Calculated properties

B2GP-PLYP-D3(BJ)//ωB97X-D3(BJ) gives the LaCl2⁺ + Br + 2e⁻ channel in electron ionization of gaseous LaCl2Br (remark: not checked against measurements) a 0 K thermochemical threshold energy of 10.61 eV.

a collision-limit estimate on PBE0-D3(BJ) gives the gas-phase reaction Zr(tBu)4 → Zr(tBu)3 + tBu (remark: not checked against measurements) an upper bound on log10(k∞/s⁻¹) at 200 °C of -4.8, an upper bound on log10(k∞/s⁻¹) at 300 °C of -0.2 and an upper bound on log10(k∞/s⁻¹) at 400 °C of 3.0.

ωB97X-D3(BJ) gives the product complex of the gas-phase protolysis Pt(acac)2 + HCl → Pt(acac)Cl + Hacac (singlet; Hacac: acetylacetone (enol), acac: acetylacetonate) a r(Pt–O) of the scissile bond of 3.24 Å, a bond order (Mayer) of the Pt–O bond broken on going from reactants to products of 0.04, a r(H–Cl) of the scissile bond of 2.95 Å, a bond order (Mayer) of the H–Cl bond broken on going from reactants to products of 0.00, a d(Pt–Cl) for the bond formed by the reaction of 2.27 Å and a Mayer bond order of the Pt–Cl bond formed in the reaction of 0.88.

r²SCAN+rVV10//rev-vdW-DF2 predicts that the (102) surface of NiSi (Pnma) (outer planes as cut: Si/Ni/Si/Si at depths of 0.0/0.1/0.3/0.4 Å, axes: 5.2 × 3.4 × 5.6 Å) (remark: not checked against measurements) has a workfunction of 4.79 eV. In experiments on NiSi (Pnma), the work function is 4.84 eV.

r²SCAN+rVV10 gives the etch step (*Si)(*SiF)2SiF + H2O(g) + H2O(g) → (*Si)(*SiF)2Si(OH) + HF(g) + H2O(g) (H2O replacing F, with a second H2O as the proton's relay) on Si(110) surface with each topmost Si atom bonded to one F atom (supercell cross-section 1.25 nm²) (remark: its k-points omit Γ, so the gap may be too wide) a HOMO level of the slab before the etch step (E_vac = 0) of -7.02 eV, an E_LUMO (slab, before reaction, vs. vacuum) of -5.02 eV and a highest occupied energy level of the slab relative to vacuum after the reaction step and removal of any gaseous product of -6.89 eV.

RPBE predicts that interstitial B at the coincidence interface of tetragonal MoSi2(110) with Ti-terminated TiN(111) (one solute atom per 0.71 nm², with TiN strained 0.9% and 0.6% to fit a 4:9 surface-cell match at 0.1° rotation) (remark: the same calculation in r2SCAN missed its lab check; an idealized interface, with no sites tried inside the TiN; the conductor would break within itself first) has a Rice-Wang change in work of separation per solute atom, solute on the TiN fracture surface (negative if embrittling) of 0.19 eV.

RPBE gives an O vacancy near the interface of amorphous SiO2 on amorphous InGaZnO4 (model 2) (5.3 Å into the amorphous SiO2 from interface 2, total charge 0, reaction: Si-Si + H2 → Si-H + H-Si) (remark: one path at one site in one model; may include a change elsewhere in the stack; not checked against measurements) a forward energy barrier of 1.57 eV, a reverse reaction barrier of 3.19 eV and a total-energy change from initial to final state of -1.62 eV.

LAK on r²SCAN geometries gives an O atom (bonded to 2 In and 2 Ga at 1.99 to 2.22 Å) in amorphous In-Ga-O with In:Ga = 3:1 (quenched sample no. 1, free of defects) (remark: such values missed their lab check; a learned potential made the glass) a ¹⁷O C_Q of 2.04 MHz.